Calculated properties

potassium lutetium sulfide [P63/mmc] by r2SCAN+rVV10 => in-plane (ab) hole effective mass 0.61 m₀, effective hole mass along the crystallographic c axis 38 m₀
Ti5Cr [Cmmm] by r2SCAN meta-GGA => heat of formation 0.06 eV/atom
CuPH2Se4 [P1] by r2SCAN with spin–orbit coupling => energy separation of the spin-split valence bands 8 meV, k-linear spin-splitting coefficient of the valence band 0.11 eV Å, conduction band spin-splitting energy 17 meV
BaMgAu2Ga [I-4m2] by r2SCAN meta-GGA => number of electrons in occupied 4p states per Ga atom 2.8, normalized first moment of the occupied Ga 4p projected density of states about EF -2.86 eV
Ca4Ga2Sn5 [P2/m] by r2SCAN meta-GGA => volume 25.7 A^3/atom
Rb3Sc2TiSe6 [C2/m] by r2SCAN+rVV10 => on-site magnetic moment m_Ti 0.84 μB
Cs2RbTlI4 [P2/m] by r2SCAN+rVV10 => mean Bader atomic volume of cesium 41.8 Å³, mean Bader atomic volume of rubidium 30.4 Å³, mean Bader atomic volume of thallium 35.9 Å³, mean Bader atomic volume of iodine 60.7 Å³
iodosyl sulfate [C2/c] by r2SCAN+rVV10 shifted to the HSE06 gap => zero-frequency electronic refractive index 2.16, ε_inf 4.68, n at 589 nm 2.29, long-wavelength refractive-index anisotropy 0.498, birefringence Δn at 589 nm 0.600, Abbe value 11
C10H8IN3NiO [C2/m] by r2SCAN+rVV10 => number of electrons in occupied 3d states per Ni atom 8.5, occupied Ni 3d band center relative to the valence band maximum -1.35 eV, number of electrons in occupied 2p states per C atom 2.6, occupied C 2p band center relative to the valence band maximum -5.61 eV, number of electrons in occupied 2p states per O atom 3.9, occupied O 2p band center relative to the valence band maximum -6.52 eV
TlSbO3 [P-31c] by r2SCAN+rVV10 => pressure derivative of the band gap -199 meV/GPa, calculated band gap volume deformation potential 5.10 eV, calculated hydrostatic deformation potential of the lowest direct gap (dE/d ln V) 5.39 eV, bulk modulus B 25.7 GPa
Ag2ZnNiF6 [P-1] by r2SCAN+U => me* at 7° from [101] 0.43 m₀, me* at 7° from [011] 0.46 m₀, electron effective mass along [110] 0.47 m₀
BaNi3Ga2 [P6/mmm] by r2SCAN meta-GGA => bulk elastic modulus 99 GPa